Computed values

Within r2SCAN meta-GGA, RbK₂C₂O₆ (space group R3̄m, No. 166) is found to have a colour parameter L* of 22, a CIELAB a* of 14, a yellowness (b*) of 7 and a C* value in CIELAB color space of 15. Within r2SCAN meta-GGA, Fe₃HfGe₂ (space group P6₃/mmc, No. 194) is found to have a formation energy per atom of -0.24 eV per atom.